DFT results

| Compound | Case | Theory | Remark | Reactant E_ad (negative for exothermic adsorption) [eV] |
|---|---|---|---|---|
| bare α-quartz SiO2(0001), closed by siloxane bridges | reaction GaMe3 → GaMe2* + Me* (dissociative adsorption), 1.44 nm² cell | r²SCAN+rVV10 | not checked against measurements | -0.50 |